Simulation summary

Q: What does GGA-PBEsol give for Ru(i) migration in cubic Y2O3 (path: the lowest for long-range travel, charge +1) (remark: a change of spin could lower the barrier; not checked against measurements)?
A: The migration barrier is 2.41 eV and the migration volume (positive if pressure raises the barrier) is 4.0 Å³.

Task: estimate the r2SCAN+rVV10 result for Si,Ti co-doped antipolar orthorhombic Pbca ZrO2 with 6.25% Si and 6.25% Ti on the cation sites (unstressed, disorder represented by a single Zr28Si2Ti2O64 quasirandom cell) (remark: not checked against measurements).
Answer: shortest edge of the pseudocubic cell 4.983 Å, middle edge of the pseudocubic cell 5.072 Å and longest edge of the pseudocubic cell 5.205 Å

Q: What does r2SCAN with semicore states give for a Ga atom (bonded to 4 O at 1.82 to 1.90 Å) in amorphous gallium-zinc oxide (2:1 Ga:Zn) (pristine structure from quench run 6) (remark: such values missed their lab check; a learned potential made the glass)?
A: The quadrupole coupling C_Q of ⁷¹Ga is -17.5 MHz.

Q: What does HSE give for aluminum-site osmium (Os(Al)) in wurtzite AlN (P6_3mc) (N↑ − N↓ equivalent to 3 μB at q = -2 and 2 μB at q = -3)?
A: The transition level above valence band (-2/-3) is 5.26 eV and the transition level below conduction band (-2/-3) is 0.34 eV.

Task: estimate the GGA-PBEsol result for the close-packed A-type step (square microfacet) on the Ti-terminated (111) surface of cubic titanium nitride (TiN) (Fm-3m) (single-height step on vicinal (223) with 12.0 Å wide terraces, no reconstruction, PBEsol lowest-energy edge at midpoint chemical potentials, minimum coordination number 3 at N, 1.3 extra N atoms per repeat unit with respect to the bulk and terraces, at the N site with coordination number 5 within 2.53 Å).
Answer: outward displacement from the bulk site (normal to the vicinal surface) 0.05 Å and mean change in its bond lengths from the bulk -2.0 %

Task: estimate the r²SCAN result for tetragonal platinum silicide (Pt2Si) (I4/mmm) (fully relaxed (011)[100] shear deformation) (remark: this method missed its lab check).
Answer: ratio of the ideal strength to the shear modulus 0.081

Task: estimate the RPBE//rev-vdW-DF2 result for CH3CH2I(a) → CH2CH2I(a) + H(a) on Ru(0001) precovered with 1.3 1,5-COD/nm² (1.59 nm² cell, cod: 1,5-cyclooctadiene) (remark: the saddle is mainly another motion than the bond's breaking; a reactant or product has no intact minimum; the clean surface's cell may differ in width; the clean surface's value is doubtful; further bonds break past the saddle).
Answer: energy of the transition state less that on the clean surface, both relative to the gas 0.24 eV

Task: estimate the GGA-PBEsol result for the band of the O-H stretch of OH bonded to Si (one mode per cell) at the reacting site after the step (O)2Hf(NEtMe)2* + H2O → (O)2Hf(NEtMe)(OH)* + HNEtMe (earlier: Hf(NEtMe)4 binds at O-H and loses NEtMe as HNEtMe, then the grafted group loses NEtMe as HNEtMe to another O-H) on amorphous SiO2 with 4.1 OH/nm² (1.5 nm² per periodic cell) (remark: one small patch, and a learned potential made the glass; the product may have lower forms).
Answer: mean length of the stretching bonds 0.973 Å

Task: estimate the HSE06 + one-dimensional multiphonon theory result for zinc-site antimony (Sb(Zn)) in zincite (ZnO) (N↑ − N↓ equivalent to 1 μB at q = +2 and 0 μB at q = +1) (remark: one charge is never the lowest (negative U); near or past the s-wave limit, so it only shows fast capture; such values missed their lab check badly, and real capture can be far faster).
Answer: direct multiphonon capture cross-section at 300 K (electron capture at charge +2) 8.3e-13 cm², direct multiphonon capture cross-section at 150 K (electron capture at charge +2) 9.9e-13 cm², direct multiphonon capture cross-section at 450 K (electron capture at charge +2) 8.7e-13 cm², direct multiphonon capture coefficient at 300 K (electron capture at charge +2) 2e-05 cm³/s and activation energy of the capture cross-section near 300 K (electron capture at charge +2) 0.00 eV

Task: estimate the HSE result for silicon-site beryllium neighboring silicon-site scandium (Be(Si)–Sc(Si)) in 4H-SiC (P6_3mc) (4H polytype, charge -2, spin 1/2, on the hexagonal site of Si and the quasi-cubic site of Si, about Cs symmetry, nucleus: Si with 4 C at 1.83 to 1.90 Å, 1.83 Å from the atom with the most spin, mean of 2 alike) (remark: the isotropic part lacks core polarization).
Answer: isotropic ²⁹Si hyperfine coupling a 31.0 MHz and axial ²⁹Si hyperfine coupling b (A∥ = a + 2b) 0.48 MHz

Q: What does ωB97X-D3(BJ) give for the transition state of the gas-phase abstraction Co(tmeda)Cl2 + O → Co(CH3N(CH2)CH2CH2N(CH3)CH3)Cl2 + OH (doublet path; tmeda: tetramethylethylenediamine) (remark: spin-contaminated)?
A: The magnitude of the imaginary frequency is 1826 cm-1, the Co-O distance (additional bond between the two reactants) is 1.79 Å, the Co-O Mayer bond order (additional bond between the two reactants) is 0.99, the total Hirshfeld charge on the first reactant's atoms is 0.28 e and the net spin population on the first reactant's atoms is 1.41.

Q: What does r²SCAN give for an O atom (bonded to 3 In and 1 Ga; 3.63 Å from the defect) at an O vacancy with one H 2.8 Å away (charge -1; as H on metal; the missing O was bonded to 2 In and 2 Ga; the metals nearest to the vacant site are In at 1.8 Å, Ga at 1.9 Å, In at 2.2 Å, Ga at 2.5 Å and Ga at 3.6 Å) in amorphous In-Ga oxide (In:Ga = 2:1) (remark: not checked against measurements; a learned potential made the glass; metals trap two of the electrons, and in HSE06 such forms are almost never as stable as charge +1; includes a lasting rearrangement of the glass; without the cell's charged background, about 0.2 eV higher per unit of positive charge; with the core hole its sign may differ)?
A: The initial-state O 1s binding-energy shift (relative to its element's mean in the defect-free film) is 0.22 eV and the initial-state O 1s binding-energy shift (relative to the same atom without the defect) is 0.14 eV.

Task: estimate the harmonic transition-state theory on r2SCAN+rVV10//rev-vdW-DF2 result for the reaction Rh(acac)(cod)* + O* → Rh(acac)* + cyclo[CH(O)CH2CH2CHCHCH2CH2CH]* on Rh(100) (acac: acetylacetonate, cod: 1,5-cyclooctadiene) (remark: the same calculation in rev-vdW-DF2 missed its lab check on barriers; close to its periodic image, so may depend on the cell's size; only an estimate, as no saddle converged).
Answer: log10 of the forward rate constant in s⁻¹ (200 °C, per site at unit coverages) -11.9, log10 of the forward rate constant in s⁻¹ (300 °C, per site at unit coverages) -7.6, log10 of the forward rate constant in s⁻¹ (400 °C, per site at unit coverages) -4.5 and log10 of the backward rate constant in s⁻¹ (300 °C, per site at unit coverages) -4.9

Q: What does optB88-vdW//rev-vdW-DF2 give for the reaction Ir(C2H4)2(acac)(g) + 7 O3(g) → Ir(s) + 9 CO(g) + 15/2 H2(g) + 7 O2(g) (acac: acetylacetonate) (remark: this method missed its lab check, putting depositions too far uphill)?
A: The electronic reaction energy is -12.80 eV, the reaction free energy with each gas at 1 bar (200 °C) is -25.17 eV, the reaction free energy with each gas at 1 bar (300 °C) is -27.37 eV and the reaction free energy with each gas at 1 bar (400 °C) is -29.56 eV.

Q: What does HSE06 on r2SCAN geometries give for a Zn atom (bonded to 4 O; 3.41 Å from the defect) at an O vacancy with one H 2.4 Å away (charge -1; as H on metal; the missing O was bonded to 2 In, 1 Ga and 1 Zn; the metals nearest to the vacant site are In at 1.7 Å, Ga at 1.9 Å, Zn at 2.3 Å, In at 2.6 Å and Zn at 3.4 Å) in a-InGaZnO (In:Ga:Zn = 1:3:6) (remark: such values missed their lab check; a learned potential made the glass; it may ionize in a larger cell; metals trap two of the electrons, and in HSE06 such forms are almost never as stable as charge +1)?
A: The quadrupole coupling C_Q of ⁶⁷Zn is 11.9 MHz.

Q: What does GGA-PBEsol give for Ti_2 on α-Al2O3(0001) with 15.3 μ-OH per nm² (hydroxylated surface) (lowest-energy configuration found, surface reaction allowed) (remark: the same calculation in r2SCAN+rVV10 missed its lab check; it reacts with the surface, and a lower structure may well be missing)?
A: The energy per atom relative to the bulk metal is 0.69 eV and the binding energy per atom against free atoms (positive if bound) is 5.13 eV.

Q: What does r²SCAN give for P on Si's site next to interstitial O in β-Si3N4 (P63/m) (net spin 1 μB at charge -2 and 0 μB at charge -3, in a metastable form at charge -2) (remark: it has rearranged away from the named sites; one charge is never the lowest (negative U); such values missed their lab check)?
A: The emission width at 0 K (electron capture at charge -2) is 0.71 eV and the emission width at 0 K (hole capture at charge -3) is 0.50 eV.

Task: estimate the PBEsol ΔSCF on r2SCAN+rVV10 geometries result for a Cl atom (bonded to 3 Ta of the surface; one of 2 alike) of reacted BCl3 (split into BCl (on Ta) and 2 × Cl (on Ta)) on Ta(110) (clean surface) (at a coverage of 0.81/nm²) (remark: its lab check passed, but had no case like this; other products may be lower).
Answer: core-level Cl 2p3/2 binding energy (from the Fermi level, calibrated to one measured line) 199.67 eV

Q: What does transition-state theory on RPBE//r2SCAN+rVV10 give for the reaction W(CO)6 → W(CO)5* + CO* (dissociative adsorption) on unpassivated Au(111) surface (in-plane supercell area 1.16 nm²) (remark: r2SCAN+rVV10 missed its lab check on barriers; a barrierless path may exist)?
A: The log10 of the rate of crossing the barrier in s⁻¹ (from the gas at 1 Torr, per free site, 100 °C) is -31.0, the log10 of the rate of crossing the barrier in s⁻¹ (from the gas at 1 Torr, per free site, 200 °C) is -24.4, the log10 of the rate of crossing the barrier in s⁻¹ (from the gas at 1 Torr, per free site, 300 °C) is -20.1 and the log10 of the rate of crossing the barrier in s⁻¹ (from the gas at 1 Torr, per free site, 400 °C) is -17.0.

Task: estimate the r2SCAN molecular dynamics result for one impact of a neutral 5 eV H atom on Si(100)-(2×1), with one H on each dimer atom (incident along the normal, on a line that passes 1.92 Å from Si 1.2 Å below the top and 0.14 Å from Si 2.5 Å below the top, slab at 0 K, depths below the host's highest atom, negative above it) (remark: one trajectory, not a mean).
Answer: gain in potential energy (at 12.9 fs) 4.52 eV, gain in potential energy (at 13.2 fs) 4.58 eV, gain in potential energy (at 18 fs) -0.57 eV, gain in potential energy (at 24.4 fs) 0.36 eV, gain in potential energy (at 31.1 fs) 0.52 eV and gain in potential energy (at 35.6 fs) 0.57 eV

Task: estimate the r²SCAN result for interstitial H near the interface of SiO2 on relaxed Si0.5Ge0.5(001) (8.6 Å into the Si0.5Ge0.5 from interface 1, bonded to 2 Si at charge +1, bonded to 1 Si at charge -1) (remark: one site in one model; the same calculation in HSE06 missed its lab check).
Answer: effective correlation energy U (charge 0) -0.42 eV

Q: What does HSE give for silicon-site phosphorus neighboring a silicon-site vacancy (P(Si)–V(Si)) in zircon-type HfSiO4 (charge 0, spin 1/2, about C1 symmetry, nucleus: O with 1 Si at 1.63 Å and 2 Hf at 2.13 to 2.23 Å, 2.66 Å from the atom with the most spin) (remark: the sign means little, as η is near 1)?
A: The quadrupole coupling eQVzz/h of ¹⁷O is -2.59 MHz and the field-gradient asymmetry η is 0.94.

Q: What does r2SCAN on r2SCAN+rVV10 geometries give for an isolated slab with 8 metal-atom layers built from bulk P42/nmc Hf0.5Zr0.5O2 in the (100) orientation (cations ordered in alternating Hf and Zr planes, 3 HCl added to each face of the 37 Å² surface cell, Miller indices for a 3.6 × 3.6 × 5.2 Å cell) (remark: not checked against measurements; the bare film is only metastable)?
A: The energy change from the bare film (per HCl taken up, negative if favorable) is -1.531 eV.

Q: What does HSE06//r2SCAN+rVV10 give for a single Ta adatom on monolayer WS2 (remark: the same calculation in r2SCAN+rVV10 missed its lab check on barriers; the adatom is metastable, as it's lower once it enters or rearranges the surface)?
A: The hopping diffusion barrier in the easiest direction is 0.657 eV.